First-principles data

## pristine MgO(100), F atom (bonded to 5 Mg of the surface) of reacted hexafluorobutadiene (split into C4F5 (on Mg and O) and F (on Mg)), surface coverage 0.71 nm⁻²
r²SCAN+rVV10 results
remark: other products may be lower
shortest adsorbate–surface F–Mg distance: 2.12 Å
longest adsorbate–surface F–Mg bond: 2.28 Å
height above the topmost non-hydrogen atom of the adsorbate-free surface: -0.1 Å